Crystal & Symmetry & Case & Theory & Remark & Electron affinity [eV] \\
\hline
FeP4 & - & (110) film, about 9 Å thick, with Sb for the outermost P & mBEEF & - & 3.97 \\
ZrSe$_2$I$_2$ & C2/m & free-standing 2D crystal, thickness of 3 layers & DFT-LDA & - & 4.70 \\
KZnP & - & (11-20) film, about 8 Å thick, with Cs for the outermost K & GGA-PBEsol & - & 1.79 \\
Ge$_2$Si$_7$C & R3m & (11-20) surface, film 3.7 angstroms in thickness & r²SCAN & - & 4.62 \\
SrLi$_4$As$_2$ & R-3m & (11-20) surface, film 6.6 angstroms in thickness & SCAN & - & 3.10 \\
gallium(III) sulfide & - & free-standing 2D crystal & r2SCAN+rVV10 & - & 4.59 \\
Hf$_2$SSe$_3$ & P2/m & free-standing 2D crystal, thickness 1 layer & HSE06+D3 & - & 4.89 \\
AlYN$_2$ & Pna2$_1$ & (100) surface, film 11.9 angstroms in thickness & GGA-PBEsol & - & 1.69 \\
Sn$_2$Mg$_2$GeO$_8$ & C2/m & (100) surface, film 5.0 angstroms in thickness & r²SCAN & - & 3.85 \\
CsTeSe$_3$ & P2$_1$/c & (001) surface, film 19.6 angstroms in thickness & DFT-LDA & - & 3.38 \\
Hf5S7Se3 & Cm & sheet, 2 layers & r2SCAN+D3(BJ) & - & 5.04 \\
AgLaF$_4$ & P4/mmm & (101) surface, film 6.6 angstroms in thickness & vdW-DF-cx & - & 3.20 \\
NbTaO$_5$ & P2$_1$/m & (010) surface, film 5.7 angstroms in thickness & GGA-PBEsol & - & 3.92 \\
Sn$_4$TeS$_7$ & - & free-standing 2D crystal & HSE & doubtful & 5.24 \\
Bi$_2$Sb$_4$SeTe$_8$ & C2/m & free-standing 2D crystal, thickness 1 layer & DFT-LDA & - & 4.60 \\
aluminum selenide & P3m1 & free-standing 2D crystal, thickness of 2 layers & r2SCAN+D3(BJ) & doubtful: the smearing may have much effect on the result & 6.80 \\
InGa4Sb5 & Imm2 & (100) surface, 4.4 Å film & HLE16 & - & 4.53 \\
Na2MgSnSe4 & I-4 & (100) surface, 13.8 Å film & HSE & - & 3.83 \\
Cd$_2$MgTe$_3$ & Cc & (010) surface, film 6.9 angstroms in thickness & HSE & - & 3.28 \\
MoSi$_2$O$_6$ & C2/c & (001) surface, film 4.9 angstroms in thickness & r²SCAN & - & 4.45 \\
CuLi$_3$Cl$_4$ & R3m & (11-20) surface, film 5.7 angstroms in thickness & r²SCAN & - & 2.21 \\
GeAs$_2$Te$_4$ & R-3m & free-standing 2D crystal, thickness 1 layer & HSE & - & 4.13 \\
PdCsBr$_3$ & C2/m & (010) surface, film 5.4 angstroms in thickness & mBEEF & - & 4.58 \\
SnGa$_2$CdO$_6$ & C2/c & (001) surface, film 11.1 angstroms in thickness & HSE & - & 4.78 \\
K$_2$HSBr & P2$_1$/m & (010) surface, film 9.6 angstroms in thickness & GGA-PBEsol & - & 1.75 \\
TaO2I & Cmcm & sheet, 2 layers & TASK & - & 4.45 \\
Sn$_4$SeTe$_3$ & P2/c & (010) surface, film 8.8 angstroms in thickness & r²SCAN & - & 3.99 \\
In$_2$IrO$_6$ & P4$_2$/mnm & (001) surface, film 9.8 angstroms in thickness & HSE & - & 4.34 \\
CaSn2Bi2 & R-3m & (0001) surface, 8.9 Å film & r²SCAN & - & 3.62 \\
PdSeICl & P-1 & free-standing 2D crystal, thickness of 2 layers & SCAN+rVV10 & doubtful: the cells may differ in a second way, such as a distortion that only some of them made, so their differences needn't come from the stated change & 4.82 \\
AlIn$_4$As$_2$Sb$_3$ & Imm2 & (100) surface, film 8.9 angstroms in thickness & EV93 & - & 3.42 \\
Pd$_2$GeO$_6$ & - & neutral missing O atom (VO) (next to 3 Pd) in a sheet, supercell size: 27 atoms & r²SCAN & doubtful & 7.06 \\